First-principles data

formula	space group	system	functional	remark	result
Si3H8 adsorbed on Si-terminated CoSi2(111) precovered with 5.4 Co per nm²	-	1.12 nm² cell	optB88-vdW//rev-vdW-DF2	the same calculation in rev-vdW-DF2 missed its lab check on clean surfaces; a pose with a barely broken bond is lower; an adsorbed state may be short-lived; it may split as it lands	adsorption energy (negative if bound) -2.90 eV
SnO2(110) (rutile, P4_2/mnm, clean surface)	-	etch step CCl4(g) → CCl3 (near the surface, with no covalent bond to it) + Cl (on 1 Sn), where the CCl3 is held as a cation (CCl4 breaking its C-Cl bond), 1.29 nm² cell	transition-state theory on r2SCAN+rVV10	not checked against measurements; sensitive to the slab's thickness	log10 of the rate constant of crossing the barrier in s⁻¹ (from the adsorbed state, 25 °C) 5.9; log10 of the rate constant of crossing the barrier in s⁻¹ (from the adsorbed state, 250 °C) 8.8; log10 of the rate constant of crossing the barrier in s⁻¹ (from the adsorbed state, 600 °C) 10.3
Ru(0001) with one hcp-bound O atom per four top-layer Ru atoms (2×2 periodicity)	-	surface Ru atom (bonded to O and 9 Ru, and to Ni of the adsorbate; 1.1 Å below the adsorbate-free surface's top heavy atom; one of 3 alike) beside intact adsorbed NiCp2, coverage 0.99 per nm²	PBEsol ΔSCF on r2SCAN+rVV10 geometries	its lab check passed, but had no case like this; partly dissociated, with a bond stretched by over 18%	core-level Ru 3d5/2 binding energy (from the Fermi level, calibrated to one measured line) 280.09 eV; core-level Ru 3d5/2 binding-energy shift (relative to the substrate's own line) 0.10 eV
Mg_Ru in a-Ru72B28	-	mean over sites	DFT (r2SCAN)	a learned potential made the glass	Bader charge of Mg 1.61 e; Bader volume of Mg 4.7 Å³; magnetic moment of Mg 0 μB; distance from Mg to its nearest atom 2.34 Å
the reaction SiH3CH3* → SiH2CH3* + H* on Si-terminated IrSi(011) (axes b < a < c) precovered with 5.1 F per nm²	-	1.57 nm² cell	rev-vdW-DF2	not checked against measurements; it may split as it lands	reaction energy (each species adsorbed separately) -1.62 eV
Ga2O3 (amorphous)	-	Ga atom (neighbours O at 1.82, 1.88 and 1.92 Å; H at 1.54 Å; nearest metal Ga at 3.15 Å; 1.54 Å from the defect) at an O vacancy holding one H (charge -1; as H on metal; the missing O was bonded to 3 Ga; nearest metals Ga at 1.7 Å, Ga at 1.9 Å, Ga at 2.1 Å, Ga at 3.1 Å and Ga at 3.3 Å)	DFT (r2SCAN)	not checked against measurements; a learned potential made the glass; metals trap two of the electrons; includes a lasting rearrangement of the glass; without the cell's charged background, about 0.2 eV higher per unit of positive charge; with the core hole its sign may differ	initial-state Ga 1s binding-energy shift (relative to its element's mean in the defect-free film) -0.18 eV; initial-state Ga 1s binding-energy shift (relative to the same atom without the defect) -0.17 eV
perovskite-phase SrTiO3 with Ba occupying 4 of the Sr sites and Hf occupying 4 of the Ti sites in 8 formula units	-	one quasi-random cell, stress-free, space group Cc	r2SCAN+rVV10	not checked against measurements	effective coordination number of Ba 11.3; largest displacement of Ba from its ideal site 0.10 Å; mean bond length of Ti 1.949 Å; shortest bond of Ti 1.825 Å; effective coordination number of Ti 5.3; largest displacement of Ti from its ideal site 0.19 Å
HF-induced splitting of Zr(OH)2F-OZr(OH)3 (ZrO2 model cluster) at its Zr–O bond under aqueous conditions	-	3 further explicit waters, etchant at 1 mol/L, a path on which the metal first binds the new group	r2SCAN-D4/SMD//B3LYP-D4	this method missed its lab check; the change with temperature is unreliable; the metal has fewer neighbors than in many solids, so may react far more easily than its film; the metal may hold too few waters; ωB97M-V's barriers on metals are below measured ones; forms with a further bridge, which can be much lower, were left out	log10 of the Eyring rate per bond in s⁻¹ (80 °C, 1 mol/L of etchant) 6.0
a-InGaO (In:Ga = 1:2)	-	O atom (bonded to 2 In and 2 Ga; to 1 In and 2 Ga without the defect; 2.84 Å from the defect) at interstitial H (charge -1; as H on metal; nearest metals Ga at 1.8 Å, In at 2.0 Å, In at 2.1 Å, Ga at 3.0 Å and Ga at 3.6 Å)	DFT (r2SCAN)	such values missed their lab check; a learned potential made the glass; usually not the lowest form at this charge	quadrupole coupling C_Q of ¹⁷O -2.29 MHz; field-gradient asymmetry η 0.84
HfO2	Pca21	C on O's site next to La on Hf's site, charge 0, spin 1/2, on the O site with 4 Hf at a mean 2.18 Å, about C1 symmetry, nucleus: Hf with 6 O at 2.05 to 2.17 Å and 1 C at 2.57 Å, 2.57 Å from the atom with the most spin	DD-PBE0 on HSE06 geometries	the electron may be partly the host's own	net spin on the atom (in its Voronoi cell) 0.067 electrons
non-crystalline In–Ga–Zn oxide with [In]:[Ga]:[Zn] = 1:2:1	-	O atom (bonded to 3 Ga; 3.62 Å from the defect) at an O vacancy holding one H (charge +1; as H on metal; the missing O was bonded to 1 In, 1 Ga and 1 Zn; nearest metals Ga at 1.8 Å, Zn at 2.3 Å, In at 2.6 Å, Ga at 3.2 Å and Zn at 3.3 Å)	DFT (r2SCAN)	such values missed their lab check; a learned potential made the glass	quadrupole coupling C_Q of ¹⁷O 5.05 MHz; field-gradient asymmetry η 0.59
gas-phase dissociation Pt(OH)(dmap)⁺ → Pt(dmap)⁺ + OH	-	dmap: 1-dimethylamino-2-propoxo	ωB97M-V//ωB97X-D3(BJ)	not checked against measurements	dissociation energy at 0 K 3.06 eV